Q: What does DFT (PBEsol) give for orthorhombic LaNi2BiC [Cmcm, #63]?
A: The elastic Debye temperature is 275.6 K.

Task: estimate the DFT (PBEsol) result for tetragonal LaYAgCu [P4mm, #99].
Answer: elastic Debye temperature 205.6 K

Q: What does hybrid DFT (HSE06) give for tetragonal LaAuO [P4/nmm, #129]?
A: The elastic Debye temperature is 186.6 K.

Q: What does DFT (PBEsol) give for tetragonal ScInN2 [P4/nmm, #129]?
A: The elastic Debye temperature is 624.8 K.

Task: estimate the hybrid DFT (HSE06) result for tetragonal ZrIn2Al [I4/mmm, #139].
Answer: elastic Debye temperature 371.6 K

Task: estimate the hybrid DFT (HSE06) result for hexagonal Y2CS [P6_3/mmc, #194].
Answer: elastic Debye temperature 496.8 K

Task: estimate the DFT (PBEsol) result for orthorhombic CsMgCuSe2 [Cmme, #67].
Answer: elastic Debye temperature 173.3 K

Q: What does DFT (PBEsol) give for trigonal CsRbLiInH6 [P3m1, #156]?
A: The elastic Debye temperature is 236.0 K.

Q: What does DFT (r2SCAN) give for monoclinic SiSnO4 [P2_1/c, #14]?
A: The elastic Debye temperature is 756.8 K.

Task: estimate the DFT (PBEsol) result for trigonal NaLi2AcP2 [P-3m1, #164].
Answer: elastic Debye temperature 369.2 K

Task: estimate the PET-MAD-S 1.6 (machine-learned potential) result for orthorhombic InGa3As2Sb2 [Amm2, #38].
Answer: elastic Debye temperature 260.2 K

Task: estimate the DFT (PBEsol) result for CuAgZnTiS4 [I-4].
Answer: elastic Debye temperature 241.2 K

Task: estimate the hybrid DFT (HSE06) result for tetragonal Pt2CdGa [P4/mmm, #123].
Answer: elastic Debye temperature 235.5 K

Task: estimate the PET-OMAD-S (machine-learned potential) result for Al5N4P [Imm2].
Answer: elastic Debye temperature 781.6 K

Q: What does DFT (PBEsol) give for tetragonal TaRuAl [I4mm, #107]?
A: The elastic Debye temperature is 393.3 K.

Q: What does hybrid DFT (HSE06) give for SrZrP2O8 [P-3]?
A: The elastic Debye temperature is 453.1 K.

Task: estimate the DFT (PBEsol) result for InPO2 [R-3m].
Answer: elastic Debye temperature 428.9 K

Task: estimate the DFT (PBEsol) result for trigonal Ti3Si5C8 [P3m1, #156].
Answer: elastic Debye temperature 720.3 K

Q: What does PET-OMAD-S (machine-learned potential) give for monoclinic GeSi4C [Cm, #8]?
A: The elastic Debye temperature is 582.5 K.

Task: estimate the hybrid DFT (HSE06) result for orthorhombic Ti6N [Cmmm, #65].
Answer: elastic Debye temperature 612.9 K

Task: estimate the DFT (r2SCAN) result for tetragonal W2IrRh [P4/mmm, #123].
Answer: elastic Debye temperature 424.3 K

Task: estimate the DFT (PBEsol) result for trigonal TiVN [P3m1, #156].
Answer: elastic Debye temperature 701.2 K

Q: What does DFT (PBEsol) give for monoclinic Li4SnSiS6 [Cm, #8]?
A: The elastic Debye temperature is 295.9 K.

Task: estimate the DFT (PBEsol) result for rhombohedral ZrSn2N4 [R3m, #160].
Answer: elastic Debye temperature 486.9 K

Task: estimate the DFT (PBEsol) result for orthorhombic CdZn3S2Se2 [Amm2, #38].
Answer: elastic Debye temperature 270.8 K

Q: What does DFT (PBEsol) give for RuPtAl2 [P4/mmm]?
A: The elastic Debye temperature is 460.2 K.

Q: What does DFT (PBEsol) give for tetragonal Mo2IrRh [I4/mmm, #139]?
A: The elastic Debye temperature is 487.1 K.

Q: What does DFT (PBEsol) give for tetragonal MgWRh2 [P4/mmm, #123]?
A: The elastic Debye temperature is 397.4 K.

Q: What does DFT (PBEsol) give for CaCdHgF6 [Imm2]?
A: The elastic Debye temperature is 299.5 K.

Q: What does MACE-MPA-0 (machine-learned potential) give for monoclinic Sn3Ge4C3 [Cm, #8]?
A: The elastic Debye temperature is 247.2 K.

Task: estimate the DFT (PBEsol) result for tetragonal NaAgIn2S4 [I-4, #82].
Answer: elastic Debye temperature 199.2 K

Task: estimate the DFT (PBEsol) result for tetragonal Ti2MoPd [P4/mmm, #123].
Answer: elastic Debye temperature 343.2 K